Simulation summary

- PZT 50/50 (Pb₂ZrTiO₆) [I4/m], -1.5% isotropic strain within the (001) plane: PBEsol (remark: doubtful) mean electron effective mass 0.81 m_e
- LaBiAl2O6 [P42/mcm], at 12 GPa: PBEsol mean electron effective mass 0.45 m_e
- InGaAl₈As₁₀ [Cm], +2% equibiaxial strain in (100), other strain components zero: PBE mean electron effective mass 0.07 m_e
- K₃TeF [Pm3̄m]: PBE mean electron effective mass 0.28 m_e